wurtzite zinc(II) oxide, C substitutional on O, M_tot = 3 μ_B at q = +1, M_tot = 2 μ_B at q = 0 | HISS (remark: one charge is never the lowest (negative U); such values missed their lab check) | vertical emission energy for recombination of a conduction band electron with the defect in charge state +1: 0.56 eV | E_abs for electron photoemission to the conduction band from q = 0 (vertical): 2.49 eV | vertical PL energy, valence band hole captured by the defect at q = 0: 0.97 eV | E_opt (vertical), hole photoionization to the valence band from charge +1: 2.90 eV
gaseous Zn(OiPr), name: isopropoxozinc | binary-encounter-Bethe (BEB) theory on G0W0 levels//ωB97X-D3(BJ) (remark: not checked against measurements) | σ_ion (total, electron impact, 70 eV): 13.6 Å² | σ_ion (total, electron impact, 100 eV): 13.6 Å² | σ_ion (total, electron impact, 200 eV): 11.4 Å² | σ_ion (total, electron impact, 500 eV): 7.14 Å² | σ_ion (total, electron impact, 1000 eV): 4.49 Å²
gaseous LaCl3(NH3), name: amminetrichlorolanthanum | binary-encounter-Bethe (BEB) theory on G0W0 levels//ωB97X-D3(BJ) (remark: not checked against measurements) | Maxwellian electron-impact ionization rate coefficient at Te = 2 eV: 5.4e-16 m³/s | Maxwellian electron-impact ionization rate coefficient at Te = 3 eV: 4.7e-15 m³/s | Maxwellian electron-impact ionization rate coefficient at Te = 5 eV: 3e-14 m³/s | Maxwellian electron-impact ionization rate coefficient at Te = 10 eV: 1.5e-13 m³/s
reaction Ru(EtCp)(dmpd)* → Ru(cyclo[C(CH2CH3)CCHCHCH])(dmpd)* + H* on Ru(10-15) precovered with 5.9 O per nm², 1.69 nm² cell, dmpd: 2,4-dimethylpentadienyl | harmonic transition-state theory on RPBE//rev-vdW-DF2 (remark: the layer rearranges into a higher form than its reference, and a lower one may exist; the search may have missed a lower arrangement of the layer; may be too fast, as any rise to the separated fragments isn't counted) | log₁₀ of the forward rate constant kf (s⁻¹) at 200 °C: 1.8 | log₁₀ of the forward rate constant kf (s⁻¹) at 300 °C: 3.8 | log₁₀ of the forward rate constant kf (s⁻¹) at 400 °C: 5.2 | log10 of the reactive sticking coefficient at 300 °C, neglecting site blocking by the layer: -11.9
(SH + H)/Ge(100)-(2×1) with one pair on every dimer and all pairs oriented alike along the row, band of the Ge-S stretch of S bonded to Ge and Hf (mixed with the Hf-S stretch of S bonded to Ge and Hf; one mode per cell) at the reacting site after the step S-H* + Hf(NMe2)4 → S-Hf(NMe2)3* + HNMe2, lateral cell size 1.3 nm² | rev-vdW-DF2 (remark: the product may have lower forms) | harmonic wavenumber: 388 cm-1
hydroxylated rutile SnO2(110) with 4.7 terminal OH and 4.7 μ-OH per nm², reaction O-H* + SnCl2 → O-SnCl* + HCl (first ligand exchange), 1.29 nm² slab cell | r2SCAN+rVV10 (remark: this method missed its lab check on barriers; a lower path may exist; other bonds change too; sensitive to the slab's thickness) | Ea (relative to the adsorbed state): 0.92 eV | overall activation energy, largest rise from any state to a later one, with desorption included: 1.33 eV
clean (110) surface of tungsten, gain peak (mostly the antisymmetric deformation of CH3 bonded to C) in the infrared difference spectrum (after less before, reacting groups only, field normal to the surface, 20 cm-1 line width) of the step EtSH → SEt* + H* (EtSH dissociates at a bond to H), lateral cell size 1.1 nm² | r2SCAN+rVV10 (remark: not checked against measurements; the product may have lower forms) | IR intensity increase ΔI per cell, as one line of the same peak height: 3.4 km/mol
near-interface V_Si for SiO2 on polar-face 4H-SiC (model 3), depth 3.2 Å in 4H-SiC from interface 1, Si-face (0001) 4H-SiC/SiO2, 4-fold C-coordinated site | TASK (remark: one site in one model; shallow levels aren't counted; the defect moves or rebonds away from this site) | favoured charge state with the Fermi energy at the 4H-SiC VBM: 2 e | defect charge state with the Fermi level at the conduction band edge of 4H-SiC: -3 e
α-quartz silicon dioxide (space group P3_221), complex formed by a Hf substitutional on Si and a Hf substitutional on Si, charge -1, spin 1/2, about C1 symmetry, nucleus: O with 1 Si at 1.59 Å and 1 Hf at 1.95 Å, 1.95 Å from the atom with the most spin | DD-PBE0 on HSE06 geometries | isotropic ¹⁷O hyperfine constant A_iso: -16.4 MHz | anisotropic part b of the ¹⁷O hyperfine interaction (A∥ = a_iso + 2b): -1.76 MHz | oxygen-17 quadrupole coupling constant (QCC): -2.81 MHz | atomic spin population (Voronoi partitioning): 0.017 electrons
alpha-Al2O3 (space group R-3c), C on O's site, net spin 1 μB at charge +5 and 0 μB at charge +4, in a metastable form at charge +4 | DFT-r2SCAN (remark: it has rearranged away from the named sites; one charge is never the lowest (negative U); the same atoms are lower as another defect; an unsure charge correction; one charge would lose its carrier to a band; such energies were too low in their lab check) | vertical emission energy for recombination of a conduction band electron with the defect in charge state +5: 5.07 eV | E_opt (vertical), hole photoionization to the valence band from charge +5: 2.08 eV
shorted PbTiO3-based FeCAP (P4mm phase, (001) orientation) with Ag(001) electrodes, 16-cation-plane film, TiO2-terminated at the bottom and PbO-terminated at the top, Ag (fcc) strained to the film in-plane lattice, sharp interfaces, single domain, polarization up toward the top electrode, plane numbering starting at the interface the polarization points away from | r2SCAN+rVV10 (remark: not checked against measurements; the electrode is strained by up to 5.0%) | DOS at the Fermi level in cation layer 7: 7.9e-06 per eV per cation | DOS at the Fermi level in cation layer 8: 1.2e-05 per eV per cation | DOS at the Fermi level in cation layer 9: 7.6e-06 per eV per cation | DOS at the Fermi level in cation layer 10: 0.00011 per eV per cation | DOS at the Fermi level in cation layer 11: 0.00017 per eV per cation | DOS at the Fermi level in cation layer 12: 0.0011 per eV per cation
h-boron nitride, complex formed by an O substitutional on N and a B vacancy, at the measured lattice, charge 0, spin 1, about C2v symmetry, nucleus: B with 3 N at 1.44 to 1.45 Å, 3.7 Å from the atom with the most spin, mean of 2 alike, the higher in isotropic coupling's size of 2 such | r2SCAN on HSE06 geometries | e²qQ/h for ¹¹B: 3.72 MHz | atomic spin population (Voronoi partitioning): 0.008 electrons
the second transition state in the aqueous cleavage of the B-N bond of B(NH2)2-NHB(NH2)2 (a cluster model of boron nitride) by HF with H3O⁺, 3 further explicit waters, etchant at 1 mol/L, its parts already together, associative path; at this point: H transfer | B3LYP-D4/C-PCM | B-N bond distance (bond to the leaving group): 1.501 Å | unsigned wavenumber of the imaginary mode: 926 cm-1
gaseous ZrCl3(NSi2H6), name: trichloro(disilylamido)zirconium | G0W0@ωB97X-D3(BJ)//ωB97X-D3(BJ) (remark: not checked against measurements) | ionization energy of occupied level 7, counted from the highest, degenerate levels grouped: 13.2 eV | ionization energy of occupied level 8, counted from the highest, degenerate levels grouped: 14.1 eV | ionization energy of occupied level 9, counted from the highest, degenerate levels grouped: 14.2 eV | ionization energy of occupied level 10, counted from the highest, degenerate levels grouped: 14.6 eV | ionization energy of occupied level 11, counted from the highest, degenerate levels grouped: 17.7 eV | ionization energy of occupied level 12, counted from the highest, degenerate levels grouped: 19.2 eV
delta-titanium mononitride, vanadium–vacancy pair moving on the Ti sublattice, path: the lowest for long-range travel | DFT-PBEsol (remark: a rival form or path lies close; not checked against measurements) | lowest eigenvalue of the saddle-point elastic dipole tensor relative to the orientation-averaged ground state (positive for lattice expansion): 4.2 eV | middle eigenvalue of ΔP = P_saddle − ⟨P_ground state⟩, with ⟨ ⟩ the average over orientations (positive for lattice expansion): 5.8 eV | max. principal value of the migration dipole tensor, transition state minus orientational average of the ground state (> 0 for expansion): 26.1 eV
amorphous Ga-Zn-O with Ga:Zn = 5:1, O atom (bonded to 2 Ga and 1 Zn at 1.82 to 1.93 Å), pristine structure from quench run 3 | HSE06 on r2SCAN geometries (remark: such values missed their lab check; a learned potential made the glass) | ¹⁷O quadrupole coupling constant (C_Q): 5.60 MHz
TaC (space group Fm-3m), free-standing 0.47 nm thick (110) film, 3 atomic layers, 300 K, current along [001] | PBEsol on rescaled r2SCAN geometries (remark: not checked against measurements) | ballistic conductance per unit width for a Fermi level shift of -0.2 eV: 4.55 G₀/nm | ballistic conductance per unit width for a Fermi level shift of -0.1 eV: 4.12 G₀/nm | ballistic conductance per unit width for a Fermi level shift of +0.1 eV: 3.75 G₀/nm | ballistic conductance per unit width for a Fermi level shift of +0.2 eV: 3.66 G₀/nm
zirconium diboride (space group P6/mmm), Os substitutional on Zr | DFT-r2SCAN | q_Bader(Os): 0.08 e | local magnetic moment on Os: 0 μ_B | defect relaxation volume: -5.9 Å^3 | minimum Os-B distance: 2.52 Å | minimum Os-Zr distance: 3.15 Å
wurtzite aluminum nitride, complex formed by a Hf substitutional on Al and a N vacancy, M_tot = 0 μ_B at q = +2, M_tot = 1 μ_B at q = +1 | HISS (remark: the pair isn't bound at some charges; this method missed its lab check) | (+2/+1) double donor level above the valence band: 3.32 eV | (+2/+1) double donor level below the conduction band: 3.30 eV
N on Si's site near the interface of SiO2 on Si0.75Ge0.25(001) strained to Si, located in Si0.75Ge0.25, interface 1 at a distance of 3.8 Å | DFT-r2SCAN (remark: one site in one model; shallow levels aren't counted) | charge state with minimum formation energy at the Si0.75Ge0.25 VBM: 0.00 e | stable charge state at the CBM of Si0.75Ge0.25: -1 e
fluorine substituting for oxygen in amorphous indium zinc oxide with In:Zn = 2:1 | HSE06 (relaxed in HSE06) (remark: a learned potential made the glass; not checked against measurements; a lower hop is often missed; one hop doesn't show how mobile it is; the sites that gave a value needn't be typical) | site-to-site standard deviation of the lowest single-hop migration barrier of F in charge state +1: 0.31 eV
H2PO4⁻-induced Si–O bond scission in Si(CH3)2(OH)–OSi(OH)3 (low-k OSG cluster model) in aqueous solution, 3 extra explicit H2O, [etchant] = 1 M, associative pathway | r2SCAN-D4/SMD//B3LYP-D4 (remark: this method missed its lab check; a lower path may exist) | Gibbs free energy barrier at 25 °C (largest rise from the reactants or any preceding minimum): 103.0 kJ mol⁻¹ | per-bond log10 TST rate (rate in s⁻¹) for 1 M etchant at T = 25 °C: -5.2
amorphous HfO2 with 6.7 OH per nm², surface Hf atom (bonded to 6 O, and to N of the adsorbate; 3.1 Å below the adsorbate-free surface's top heavy atom) beside the adsorbed product of the step O-H* + O-Hf(NMe2)3* → (O)2Hf(NMe2)2* + HNMe2 (earlier: Hf(NMe2)4 binds at O-H and loses NMe2 as HNMe2), coverage 0.84 per nm² | HSE06 ΔSCF on r2SCAN+rVV10 geometries (remark: its lab check passed, but had no case like this; one small patch, and a learned potential made the glass; its calibration, in a metal, may not carry over; the product may have lower forms; less sure for a transition metal in a compound) | Hf 4f7/2 binding energy (referenced to the vacuum level of the adsorbate-free surface, calibrated to one measured line): 20.65 eV
beta-gallium(III) oxide, P substitutional on O, O sublattice position coordinated by 3 Ga atoms, mean separation 1.87 Å, total spin magnetization 1 μB (charge state +2), 0 μB (charge state +1), metastable state of the +2 defect | DFT-HSE06 (remark: one charge is never the lowest (negative U); such energies were too low in their lab check) | vertical emission energy for recombination of a conduction band electron with the defect in charge state +2: 1.97 eV | E_abs for electron photoemission to the conduction band from q = +1 (vertical): 4.12 eV
clean MgO(100), Cl atom (bonded to Si, and to Mg of the surface; Cl-Si 2.11 Å, Cl-surface Mg 2.75 Å) of intact adsorbed SiHCl3, adsorbed at a surface density of 0.71 × 10¹⁴ per cm² | PBEsol ΔSCF on r2SCAN+rVV10 geometries (remark: not checked against measurements; a bond of the surface opens) | Cl 2p3/2 core-electron binding energy shift (ΔCEBE) relative to Cl bound to Si in an isolated SiHCl3 molecule: -2.39 eV
homogeneous gas-phase protolytic reaction between GeH4 and H2O2 producing GeH3OOH and H2 | CCSD(T)//ωB97X-D3(BJ) (remark: the same calculation in ωB97M-V missed its lab check on activation energies; its basis overbinds saddles with such heavy atoms, so the barrier is probably too low) | singlet TS enthalpy relative to isolated reactants (T = 298 K): 186.6 kJ mol⁻¹
As-doped γ-InSe (space group R3m), 3.12% As on the Se sublattice, 5.3×10²⁰ cm⁻³, 3D bulk layered phase, charge-neutral ordered dopants, site bonded to 3 In, lower half of its layer along z, undoped r2SCAN+rVV10 cell, 3m dopant site, no spin-orbit | r2SCAN on r2SCAN+rVV10 geometries (remark: the same calculation in HSE06 missed its lab check; another form is close in energy, and other methods may prefer it) | shift of the absorption edge to higher energy: 0.495 eV | hole effective mass from the plasma frequency: 0.559 m_e | unscreened Drude plasma energy: 1.14 eV
elementary step H2* + I* -> HI* + H* on the Si-terminated HfSi(210) surface (axes b < c < a) | rev-vdW-DF2 (remark: this method missed its lab check) | energy barrier measured from the isolated adsorbed reactants: 1.43 eV
gas-phase transition state leading from PtCl2(CO)2 and GeH4 to the oxidative-addition product PtH(GeH3)Cl2(CO)2, on the singlet potential energy surface | ωB97X-D3(BJ) | d(Ge–H) of the breaking bond: 1.68 Å | Mayer bond order of the breaking Ge–H bond: 0.66 | r_Pt–Ge (forming bond): 2.71 Å | Mayer bond index for the forming Pt-Ge bond: 0.29 | r_Pt–H (forming bond): 1.77 Å | Mayer bond index for the forming Pt-H bond: 0.27
Ge-N bond breaking at the oxidized surface of germanium nitride (modeled by the cluster GeF3-NH2) by an aqueous F⁻ etchant, 3 extra explicit H2O, [etchant] = 1 M, associative pathway | r2SCAN-D4/SMD//B3LYP-D4 (remark: this method missed its lab check) | Gibbs free energy barrier at 25 °C (largest rise from the reactants or any preceding minimum): 74.4 kJ mol⁻¹ | per-bond log10 TST rate (rate in s⁻¹) for 1 M etchant at T = 25 °C: -0.2
Si-Si cleavage by OH⁻(aq) in silicon modeled as the SiH3-SiH3 cluster, associative path, 1 extra explicit water, 1 M etchant | PBE0-D3(BJ)/SMD//B3LYP-D4 (remark: this method missed its lab check; with so few waters the separated reactants lie too high, so the etchant seems too reactive) | Gibbs free energy change from the separated reactants to the product complex at 25 °C: -69.4 kJ mol⁻¹
(2×1) Si(100) with one chlorine atom chemisorbed on each atom of the surface dimers, etch step (*O)(*Si)(*SiCl)SiCl + HCl(g) → (*O)(*Si)SiCl2 + *SiHCl (HCl breaking the Si-Si dimer bond; O inserted in one of its back bonds), periodic slab with a lateral area of 1.18 nm² | rev-vdW-DF2//r2SCAN+rVV10 (remark: not checked against measurements) | energy of adsorption before reaction (negative = favourable): -0.15 eV | relative energy of the product (separated reactants = 0): -0.52 eV